BaAu4Al4 [I4/m] by r²SCAN => modulus of rigidity 39 GPa, E-modulus 102 GPa
Sr₂W₂N₅ [C2/m, monoclinic] by r²SCAN => volume per atom 15.6 Å³/atom
GdAgTe2 [P-421m] by HSE06 => computed band gap 1.47 eV
Sr₃Bi₂V₃O₁₄ [P1̄, triclinic] by Meep, on r2SCAN => wire-grid polarizer extinction ratio at 365 nm 1.1 dB, transmittance of the wire-grid polariser at a wavelength of 365 nm 94 %